## glassy InGaZnO₄, O atom (neighbours Ga at 1.83 Å (which has 3 O), Ga at 1.92 Å (5 O), Zn at 1.92 Å (4 O); 3.72 Å from the defect) at an O vacancy holding one H (charge 0; as H on metal; the missing O was bonded to 1 Ga and 2 Zn; nearest metals Zn at 1.9 Å, Ga at 1.9 Å, Zn at 2.2 Å, Ga at 2.8 Å and Zn at 2.9 Å)
HSE06 on r2SCAN geometries results
remark: a learned potential made the glass; the structure isn't a minimum in HSE06; this form is never the stable one in HSE06
s-orbital spin population in the atom's PAW sphere: 0.004 electrons
p contribution to the atom's net spin in its projector augmented-wave (PAW) sphere: 0.071 electrons